First-principles data

[r²SCAN+rVV10] unsupported 8-cation-layer ZrO2 (011) slab cleaved from the monoclinic P21/c phase, with 3 NH in place of 3 O per face in a 38 Å² surface unit cell (remark: not checked against measurements; sensitive to the arrangement of H; the k-mesh can miss a band edge): IP (average of both sides) = 5.37 eV, electron affinity averaged over both surfaces = 1.66 eV, theoretical band-gap energy (counting any surface states) = 3.71 eV
[LAK on r²SCAN geometries] amorphous InGaZnO4, Zn atom (bonded to 4 O; 3.66 Å from the defect) at interstitial H (charge -1; as a hydroxyl; nearest metals Zn at 2.1 Å, Ga at 2.4 Å, In at 2.5 Å, Zn at 2.6 Å and Zn at 2.7 Å) (remark: such values missed their lab check; a learned potential made the glass; metals trap two of the electrons, and in HSE06 such forms are almost never as stable as charge +1; includes a lasting rearrangement of the glass; the sign means little, as η is near 1): C_Q (e²qQ/h) of ⁶⁷Zn = -17.7 MHz
[r²SCAN] L12 Rh3Zr, r2SCAN lattice parameters and atomic positions: G/A (ballistic) across (001) = 0.987 ×10¹⁵ S/m², G/A (ballistic) across (110) = 1.01 ×10¹⁵ S/m², G/A (ballistic) across (111) = 1.05 ×10¹⁵ S/m²
[TASK] N dangling bond (back-bonded to two Si) near the nitrided SiO2/Si(110) interface, 0.2 Å deep in Si, measured from interface 2 (remark: one site in one model; shallow levels aren't counted; the defect moves or rebonds away from this site): stable defect charge at EF − EV = 0, with EV that of Si = 1 e, stable charge state at the Si CBM = 0.00 e
[HSE06] CuMg4Y [No. 65], r2SCAN-relaxed structure, c < a < b: resistivity–mean free path product for transport along a, constant-λ approximation = 24.8 ×10⁻¹⁶ Ω m², (ρ₀λ)_b, constant mean free path = 27.8 ×10⁻¹⁶ Ω m², (ρ₀λ)_c, constant mean free path = 13.1 ×10⁻¹⁶ Ω m², ratio λ/⟨σ⟩ of mean free path to direction-averaged conductivity (constant λ) = 19.7 ×10⁻¹⁶ Ω m²
[r²SCAN + dilute-defect thermodynamics] LuAl3 [No. 221], Al-rich by 0.2 at.% (remark: this method missed its lab check on diffusion in compounds; a lower path may exist): Q_eff (E_f + Em) for diffusion via Lu vacancies at 300 °C = 4.04 eV, total effective activation energy Q for diffusion by the Al antisite/vacancy defect pair at 300 °C, sum of formation and migration terms = 3.71 eV, total effective activation energy for diffusion by vacancy pairs (divacancies) at 300 °C, formation plus migration = 3.71 eV, total effective activation energy Q for diffusion by Lu_i at 300 °C, sum of interstitial formation and migration terms = 5.69 eV
[rev-vdW-DF2//r²SCAN+rVV10] Pt(111) with 3.7 F per nm² on its terrace, etch step *PtF + *F → PtF2(g) (the Pt is an adatom, and takes F from the terrace), 1.07 nm² cell (remark: not checked against measurements; a higher saddle may lie on the way; its electronic state is in doubt; the product is barely a minimum): Ea,rev (from the adsorbed products) = 0.04 eV
[rev-vdW-DF2] Si2H6* → SiH3SiH2* + H* on Mo(110) precovered with 5.3 Cl/nm², 1.12 nm² surface supercell (remark: not checked against measurements; an adsorbate has partly split; it may split as it lands; the layer rearranges into a higher form than its reference, and a lower one may exist; an adsorbed state may be short-lived): reaction energy at infinite separation of the adsorbed species = 0.05 eV
[CCSD(T)//ωB97X-D3(BJ)] gas-phase NiOCl fragmenting into NiO and atomic chlorine (remark: not checked against measurements; some of this molecule's thresholds have a large triples correction): BDE(0 K) = 3.54 eV
[HSE06-D3(BJ)//r²SCAN+rVV10] amorphous TiO2 with 4.1 OH per nm², reaction O-H* + Hf(OiPr)4 → O-Hf(OiPr)3* + iPrOH (Hf(OiPr)4 = tetraisopropoxohafnium), 1.46 nm² cell (remark: not checked against measurements; includes a surface proton's move; one patch of a glass that a learned potential made; the path is probably at a poor site): E(adsorbed products) − E(separated reactants) = -2.50 eV, reaction energy from the separated reactants to the separated products = -1.53 eV, energy of the separated products relative to the separated reactants, with surface annealing = -2.04 eV, desorption energy E_des of the gas-phase product = 0.97 eV
[ωB97M-V//ωB97X-D3(BJ)] the gas-phase dissociation ZrF3Cl⁻ → ZrF3⁻ + Cl (remark: not checked against measurements): 0 K dissociation energy = 4.95 eV
[transition-state theory on RPBE//r²SCAN+rVV10] bare TiN(100), reaction MoCl5 → MoCl4* + Cl* (dissociative adsorption), 1.16 nm² cell (remark: r2SCAN+rVV10 missed its lab check on barriers; its electronic state is in doubt): lg(k/s⁻¹), adsorbed state → TS, at 100 °C = 0.9, lg(k/s⁻¹), adsorbed state → TS, at 200 °C = 3.4, lg(k/s⁻¹), adsorbed state → TS, at 300 °C = 5.1, lg(k/s⁻¹), adsorbed state → TS, at 400 °C = 6.2
[PBEsol + transition-state theory with r²SCAN vibrations] Hf2Si [I4/mcm], stoichiometric crystal (remark: the same calculation in r2SCAN missed its lab check on diffusion in compounds; a lower path may exist): activation energy for net-transport (non-tracer) diffusion of whole formula units along the c axis at 300 °C = 5.83 eV, log10 of the mass-transport (not tracer) diffusion coefficient of whole formula units in cm²/s at 100 °C along the c axis = -79.0, log10 of the mass-transport (not tracer) diffusion coefficient of whole formula units in cm²/s at 300 °C along the c axis = -51.5, log10 of the mass-transport (not tracer) diffusion coefficient of whole formula units in cm²/s at 400 °C along the c axis = -43.9
[r²SCAN+rVV10] silver (100) surface, bare before adsorption, with 0.8 × 10¹⁴ Cl atoms/cm² adsorbed, surface unit cell of 1.33 nm²: back-bond scission count per cell = 0.0
[r²SCAN+rVV10] α-cristobalite SiO2(101) with 4.9 single silanols per nm², reaction O-WF5* + AlEt3 → O-WEtF4* + AlEt2F (ligand swap with a co-reactant; following O-H* + WF6 → O-WF5* + HF; the grafted W is bonded to one O of the surface), 1.63 nm² cell (remark: the saddle covers only part of the step): Bader charge of the reacting W atom at the transition state = 3.29 e, Bader charge of the reacting F atom at the transition state = -0.68 e, Bader charge of the reacting Al atom at the transition state = 2.37 e, Bader charge of the reacting C atom at the transition state = -0.65 e
[CCSD(T)//ωB97X-D3(BJ)] gaseous IrI2, name: iridium diiodide (remark: not checked against measurements; a ground state's spin is unsure): adiabatic ionisation potential (AIP) = 8.94 eV
[optB88-vdW//r²SCAN+rVV10] Ru (0001), bare, reaction [C5H6O2]H* + Ru(EtCp)(NC4H4) → [C5H6O2]Ru(NC4H4)* + EtCpH (Ru(EtCp)(NC4H4) = (ethylcyclopentadienyl)(pyrrolyl)ruthenium) at a full inhibitor layer of acetylacetone (enol) (bound by Hacac → C5H7O2* + ½ H2; 2.5 per nm²), 1.57 nm² surface unit cell (remark: not checked against measurements; from a constrained structure, not a true saddle): TS energy relative to separated reactants = 2.72 eV, Ea from the adsorbed state = 3.84 eV
[HSE06] substitutional defect Ta_W in an unsupported 2H-WTe2 sheet one monolayer thick (remark: such sites, shapes and spins missed their lab check): total spin magnetisation (q = +1) = 0.0 μB, minimum Ta–Te distance for defect charge +1 = 2.73 Å, Ta Bader charge, charge state +1 = 1.31 e, total spin magnetisation (q = 0) = 1 μB, minimum Ta–Te distance for defect charge 0 = 2.74 Å, Ta Bader charge, charge state 0 = 1.31 e
[scalar-relativistic Hartree-Fock] an isolated pair of neutral O and Mn atoms, lowest electronic state found, relative to the separate atoms (remark: not checked against measurements): interaction energy at a separation of 0.9 Å = 42.00 eV, interaction energy at a separation of 1 Å = 26.47 eV, interaction energy at a separation of 1.1 Å = 16.12 eV, interaction energy at a separation of 1.2 Å = 9.172 eV, interaction energy at a separation of 1.3 Å = 4.831 eV, interaction energy at a separation of 1.4 Å = 2.201 eV
[DD-RSH-CAM] LiNbO3-type TaLiO3, interstitial magnesium atom (remark: the guest may have taken a host atom's site): dNN(Mg–O) at q = +2 = 2.03 Å, dNN(Mg–O) at q = +1 = 2.04 Å
[PBE0-D3(BJ)//ωB97X-D3(BJ)] gaseous GeBr2I, name: dibromoiodogermyl radical (remark: not checked against measurements; probably a little low, as the bonds to iodine come out too short): EA_vert = 2.93 eV, vertical detachment energy (VDE) of the anion = 4.09 eV
[r²SCAN] amorphous mixed oxide of indium, gallium and zinc in the atomic proportions 3:1:2, O atom (bonded to 3 In and 1 Zn; 2.86 Å from the defect) at interstitial H (charge -1; as a hydroxyl; nearest metals Zn at 2.4 Å, Zn at 2.4 Å, In at 2.6 Å, In at 2.7 Å and In at 2.9 Å) (remark: such values missed their lab check; a learned potential made the glass; the structure isn't a minimum in HSE06; it may ionize in a larger cell; metals trap two of the electrons, and in HSE06 such forms are almost never as stable as charge +1; includes a lasting rearrangement of the glass): ¹⁷O quadrupole coupling constant (C_Q) = -1.36 MHz, EFG tensor asymmetry = 0.88
[RPBE on rescaled rev-vdW-DF2 geometries] Co/Si-terminated CoSi(100) with one Si atom in the outermost plane replaced by Hf (remark: the same calculation in rev-vdW-DF2 missed its lab check on pure metals): impurity segregation energy, E(this site) − E(same site type 4.4 Å deep) = -0.86 eV
[r²SCAN+rVV10] HCl adsorption on fluorinated bixbyite Y2O3(111), bridging F coverage 3.1 nm⁻², non-dissociative adsorption, θ = 0.52 nm⁻² (remark: at best metastable, as a reacted form is lower in r2SCAN+rVV10): total Bader charge summed over the adsorbate atoms, net of nuclear charge = -0.01 e, ΔE_vac on adsorption = -0.20 eV